Calculated properties

formula, case, theory, remark, dissociation energy at 0 K [eV]
loss of neutral OH from gas-phase Ir(OH)⁺ to give Ir⁺, -, ωB97M-V//ωB97X-D3(BJ), not checked against measurements; a ground state's spin is unsure, 3.52
gas-phase dissociation MoCl3(OMe)⁺ → MoCl3 + OCH3⁺ (rearranged), -, ωB97M-V//ωB97X-D3(BJ), not checked against measurements, 2.15
the gas-phase dissociation MoCl5(NHtBu)⁺ (rearranged) → MoCl4(NHtBu) + Cl⁺, -, ωB97M-V//ωB97X-D3(BJ), not checked against measurements; the ion is at best metastable, 6.08
gas-phase dissociation tBuOH⁺ → (CH3)2COH + CH3⁺, parent molecule: tert-butanol, ωB97M-V//ωB97X-D3(BJ), not checked against measurements, 3.75
gas-phase dissociation Pt(CO)2(SMe2)⁺ → Pt(CO)(SMe2)⁺ + CO, -, ωB97M-V//ωB97X-D3(BJ), not checked against measurements; far from the other functionals, 1.02
formation of the NH2⁻ fragment ion from gas-phase ReO(NH2)⁻ by neutral loss of ReO, -, ωB97M-V//ωB97X-D3(BJ), not checked against measurements; a ground state's spin is unsure; lacks the spin-orbit correction, 4.82
gas-phase dissociation RuCp(SiH3)(CO)⁺ → RuCp(SiH3) + CO⁺, -, ωB97M-V//ωB97X-D3(BJ), not checked against measurements, 9.67
gas-phase dissociation Ir(C5Me5)(CO)⁻ → Ir(C5Me5)⁻ + CO, -, ωB97M-V//ωB97X-D3(BJ), not checked against measurements; far from the other functionals, 3.18
the gas-phase dissociation SeMe(iPr)⁻ (in loosely held pieces) → Se(iPr)⁻ + CH3, -, ωB97M-V//ωB97X-D3(BJ), not checked against measurements; the ion is at best metastable, 0.25
gas-phase reaction Ir(O)H2⁻ → IrH2 + O⁻, -, ωB97M-V//ωB97X-D3(BJ), not checked against measurements, 5.11
the gas-phase dissociation MoOCl(OiPr)⁺ → MoOCl + OiPr⁺ (rearranged), -, ωB97M-V//ωB97X-D3(BJ), not checked against measurements, 1.67
the gas-phase dissociation ZrI2⁻ → ZrI + I⁻, -, ωB97M-V//ωB97X-D3(BJ), not checked against measurements; a ground state's spin is unsure, 2.63
the gas-phase dissociation Ru(CO)(N2)⁻ → Ru(N2)⁻ + CO, -, ωB97M-V//ωB97X-D3(BJ), "not checked against measurements; unsure, as CCSD(T) disagrees; spin-contaminated", 2.45
the gas-phase dissociation MoBr(CO)3⁺ → MoBr(CO)2⁺ + CO, -, ωB97M-V//ωB97X-D3(BJ), not checked against measurements; a ground state's spin is unsure, 1.32
gas-phase dissociation VH3⁺ (rearranged) → VH2⁺ (rearranged) + H, -, ωB97M-V//ωB97X-D3(BJ), not checked against measurements, 2.15
Ir⁻ + CO dissociation channel of gaseous Ir(CO)⁻, -, ωB97M-V//ωB97X-D3(BJ), "not checked against measurements; unsure, as CCSD(T) disagrees; includes a large, rough spin-orbit shift", 1.98
the gas-phase dissociation SiPhCl2⁻ → SiPhCl + Cl⁻, -, ωB97M-V//ωB97X-D3(BJ), not checked against measurements, 2.01
the gas-phase dissociation SiH2Br2⁺ → SiHBr2 + H⁺, -, ωB97M-V//ωB97X-D3(BJ), not checked against measurements, 6.97
the gas-phase dissociation InMe(OEt)⁻ → In(OEt)⁻ + CH3, -, ωB97M-V//ωB97X-D3(BJ), not checked against measurements, 2.28
the gas-phase dissociation EtC≡CEt⁺ → CH3CHCCCH2CH3⁺ + H, parent molecule: 3-hexyne, ωB97M-V//ωB97X-D3(BJ), not checked against measurements, 1.81
gas-phase dissociation phenol⁺ → OPh⁺ + H, -, ωB97M-V//ωB97X-D3(BJ), not checked against measurements, 3.91
the gas-phase dissociation Ta(NH2)4⁻ → Ta(NH2)3⁻ + NH2, -, ωB97M-V//ωB97X-D3(BJ), not checked against measurements; the ion is at best metastable, 3.83
RuCl(NH2)⁺ → Ru(NH2)⁺ + Cl (gas phase), -, ωB97M-V//ωB97X-D3(BJ), not checked against measurements, 2.82
the gas-phase dissociation Si(NH2)3⁺ → Si(NH2)2⁺ + NH2, -, ωB97M-V//ωB97X-D3(BJ), not checked against measurements, 5.33